DFT-PBEsol gives a neutral La antisite on the Ba site (12-fold site) in Ba$_3$LaFe$_2$O$_9$ [P-3m1] (30-atom cell) (remark: doubtful: the average over energy may be far from the value at the Fermi level itself, and can even change the other way) an average DOS within approximately ±0.4 eV of the Fermi level of 0.367 states/eV per atom.